[r²SCAN] non-crystalline InGaZnO4, In atom (neighbours O at 2.07, 2.13, 2.17, 2.19 and 2.22 Å; nearest metal Zn at 3.06 Å; 4.19 Å from the defect) at an O vacancy (charge +1; the missing O was bonded to 1 In and 3 Zn; nearest metals Zn at 2.0 Å, In at 2.1 Å, Zn at 2.2 Å, Zn at 2.5 Å and Zn at 3.4 Å) (remark: a learned potential made the glass; it may ionize in a larger cell; this form is never the stable one in HSE06): net s spin on the atom (in its PAW sphere) = 0.004 electrons, net p spin on the atom (in its PAW sphere) = 0.000 electrons, net d spin on the atom (in its PAW sphere) = 0.000 electrons